First-principles data

Q: What does RPBE ΔSCF on r2SCAN+rVV10 geometries give for a surface Cu atom (bonded to 9 Cu, and to F of the adsorbate; level with the adsorbate-free surface's top heavy atom; one of 6 alike) beside reacted XeF2 (split into Xe (with no bond to the surface) and 2 × F (on Cu)) on adsorbate-free Cu (111) facet (coverage 1.14 per nm²) (remark: its lab check passed, but had no case like this; other products may be lower)?
A: The copper 2p3/2 electron binding energy below the Fermi level after calibration against a single experimental peak is 932.37 eV and the Cu 2p3/2 BE shift from the substrate signal is -0.44 eV.